Simulation summary

Q: What does r²SCAN+rVV10 give for a film of W2C(010) on RuAs2(010)?
A: The shortest distance across is 2.38 Å and the interface dipole is -0.411 eV.

Q: What does r²SCAN+rVV10 give for a film of TiSe2(0001) on BiSe2(100) (remark: this method failed a lab check: work of separation)?
A: The work of separation is 0.274 J/m².

Task: estimate the HSE06 + spin-orbit coupling result for the junction between AlSb0.25As0.75 and Ga0.3125Al0.6875As on a (001) GaAs substrate.
Answer: electron barrier from the first layer into the second 0.233 eV, hole barrier from the first layer into the second 0.316 eV, calculated first layer's gap 1.41 eV and calculated second layer's gap 1.95 eV

Q: What does a dielectric-dependent hybrid + spin-orbit coupling give for the junction between PbSnO3 and SrZrO3 on a (001) SrZrO3 substrate (remark: this method failed a lab check: barrier for electrons)?
A: The electron barrier from the first layer into the second is 1.92 eV.

Q: What does r²SCAN+rVV10 give for a film of Ge(110) on InGaAs2(100) [zincblende (110)]?
A: The work of separation is 1.89 J/m², the shortest distance across is 2.46 Å and the interface dipole is 0.0768 eV.

Q: What does r²SCAN+rVV10 give for a film of Pt(100) on Ba2MgWO6(100) (remark: this method failed a lab check: work of separation)?
A: The work of separation is 1.86 J/m².

Q: What does r²SCAN+rVV10 with HSE06 band edges give for trigonal Si3N4(10-10)/GaAs(110)?
A: The valence offset (film less substrate) is -1.75 eV and the conduction offset (film less substrate) is 3.08 eV.

Q: What does r²SCAN+rVV10 with HSE06 band edges give for Cu2ZnGeTe4(001)/zinc-blende BN(100)?
A: The valence offset (film less substrate) is 1.30 eV and the conduction offset (film less substrate) is -4.11 eV.

Q: What does r²SCAN+rVV10 give for Fm-3m Pt(110) on Pm-3m LaAlO3(110) (remark: this method failed a lab check: work of separation)?
A: The work of separation is 1.85 J/m².

Task: estimate the r²SCAN+rVV10 result for Fm-3m Pt(100) on R-3 Zn2SiO4(21-31) (remark: this method failed a lab check: work of separation).
Answer: work of separation 1.56 J/m²

Task: estimate the r2SCAN result for Sc2O in #227.
Answer: mass that the first step takes up as Al 14.6 %

Task: estimate the r²SCAN+rVV10 with HSE06 band edges result for MgB9N(0001)/WSe2(0001).
Answer: valence offset (film less substrate) -0.404 eV and conduction offset (film less substrate) 0.534 eV

Q: What does r²SCAN+rVV10 with HSE06 band edges give for the Fe3Al2Si4(010)/InAs(110) interface (remark: this method failed a lab check: a barrier's change between two metals on one substrate)?
A: The electron barrier is -0.483 eV and the hole barrier is 0.773 eV.

Q: What does r²SCAN+rVV10 give for a film of TiSi2(010) [Cmcm] on CrSBr(001) (remark: this method failed a lab check: work of separation)?
A: The work of separation is 0.965 J/m².

When Au on CdSe is measured, the Schottky barrier for electrons is 0.49 eV (vacuum-cleaved, photoresponse).
Q: What does r²SCAN with HSE06 band edges give for Au on top of CdSe(10-10) (remark: this method failed a lab check: a barrier's change between two contacts on one III–V crystal; this method failed a lab check: a barrier's change between two nitrides or other such compounds on Si or Ge)?
A: The electron barrier is 0.412 eV and the hole barrier is 1.00 eV.

Q: What does r²SCAN+rVV10 with HSE06 band edges give for the TiAl(110)/TlErS2(0001) interface (remark: this method failed a lab check: a barrier's change between two metals on one substrate; 4f levels left out)?
A: The electron barrier is 1.15 eV and the hole barrier is 0.662 eV.

Q: What does r²SCAN+rVV10 give for P42/mnm CoGa3(001) on Pm-3m BaNbO3(100), fit 2?
A: The work of separation is 2.00 J/m², the shortest distance across is 1.92 Å and the contact potential is 2.10 eV.

Q: What does r²SCAN+rVV10 with HSE06 band edges give for MoSeS/SnSe2 bilayer?
A: The electron barrier from the lower sheet into the upper is 0.713 eV.

Q: What does r²SCAN+rVV10 give for a film of SrO(100) on MnF2(100)?
A: The work of separation is 0.540 J/m², the shortest distance across is 1.97 Å and the interface dipole is -1.57 eV.

Q: What does HSE06 give for monoclinic Ga2O3 (remark: or more)?
A: The least vertical distance from the electrons' band to the next, near its edge, in HSE06 is 3 eV.

Task: estimate the HSE06 result for Cd4SeS3 in #31.
Answer: calculated least direct gap 2.01 eV and calculated band gap with spin-orbit coupling 1.95 eV

Q: What does r²SCAN+rVV10 give for a film of SiGe(110) on TiPtSn(110)?
A: The work of separation is 2.41 J/m² and the shortest distance across is 2.36 Å.

Q: What does r²SCAN+rVV10 with HSE06 band edges give for I41/amd YPO4(100) on I41/amd YVO4(100)?
A: The valence offset (film less substrate) is 0.0132 eV and the conduction offset (film less substrate) is 3.43 eV.

Task: estimate the r²SCAN+rVV10 with HSE06 band edges result for the Hf3AlN(001)/AlGaAs2(112) [zincblende (110)] interface (remark: this method failed a lab check: a barrier's change between two metals on one substrate).
Answer: electron barrier 0.761 eV and hole barrier 0.989 eV